Calculated properties

Task: estimate the optB88-vdW result for Hf substituting for Ti (Hf_Ti) (7-fold site) in tetragonal Ti₅Se₄ (I4/m) (1 out of 15) (remark: doubtful: it includes the strain energy of another functional's geometry).
Answer: substitution energy 0.33 eV

Task: estimate the PBEsol result for a (001)-oriented monoclinic In₂Mg surface (C2/c) (film thickness 6.9 Å) (remark: doubtful).
Answer: workfunction 3.99 eV